First-principles data

r²SCAN gives HfTaCN (space group R3m) an unsigned quadrupole coupling constant (QCC) of N of 0.240 MHz and a highest ν_NQR(N) of 0.180 MHz.
r²SCAN predicts that Au₁₂Cu₅Sr₂ (space group R-3m, #166) has a perceptual lightness L* of 82, a CIE a* of 4, a b* (CIELAB color) of 12 and a chroma C* of 13.